Computed values

Ni2Se2BrCl in Pmm2, No. 25 by r2SCAN+rVV10 => mean Ni Bader volume 10.3 Å^3, mean Se Bader volume 22.8 Å^3, mean Br Bader volume 29.2 Å^3, mean Cl Bader volume 25.4 Å^3
Y4P2SeS in P2/m, No. 10 by r²SCAN => mean Y Bader volume 15.3 Å^3, mean P Bader volume 30.3 Å^3, mean Se Bader volume 31.3 Å^3, mean S Bader volume 29.0 Å^3
BaPtP2O7 in Pnma, No. 62 by r²SCAN => mean Ba Bader volume 25.6 Å^3, mean Pt Bader volume 18.5 Å^3, mean P Bader volume 2.8 Å^3, mean O Bader volume 15.9 Å^3
ErH3 in Fm-3m by r²SCAN => mean Er Bader volume 13.4 Å^3, mean H Bader volume 6.4 Å^3
V12Ge3Sb in Pmmm, No. 47 by r²SCAN => mean V Bader volume 11.8 Å^3, mean Ge Bader volume 18.3 Å^3, mean Sb Bader volume 22.0 Å^3
Rb2CuBr3Cl in Immm, No. 71 by r2SCAN+U+rVV10 => mean Rb Bader volume 27.8 Å^3, mean Cu Bader volume 11.3 Å^3, mean Br Bader volume 37.7 Å^3, mean Cl Bader volume 26.9 Å^3
Hf3Cu in P4/mmm, No. 123 by r²SCAN => mean Hf Bader volume 19.7 Å^3, mean Cu Bader volume 18.8 Å^3
PtZn2Ga in C2/m by r²SCAN => mean Pt Bader volume 21.4 Å^3, mean Zn Bader volume 13.5 Å^3, mean Ga Bader volume 13.7 Å^3
Ca2CoRu3Si4 in P-4m2 by r²SCAN => mean Ca Bader volume 12.8 Å^3, mean Co Bader volume 15.0 Å^3, mean Ru Bader volume 20.6 Å^3, mean Si Bader volume 15.5 Å^3
LAO in I4/mcm, No. 140 by r²SCAN => mean La Bader volume 16.6 Å^3, mean Al Bader volume 3.1 Å^3, mean O Bader volume 11.6 Å^3
Sr2Ca2P2O in I4/mmm by r²SCAN => mean Sr Bader volume 20.5 Å^3, mean Ca Bader volume 12.9 Å^3, mean P Bader volume 41.3 Å^3, mean O Bader volume 15.0 Å^3
CaYNi4Sn2 in P-6m2, No. 187 by r²SCAN => mean Ca Bader volume 14.2 Å^3, mean Y Bader volume 15.5 Å^3, mean Ni Bader volume 17.6 Å^3, mean Sn Bader volume 24.1 Å^3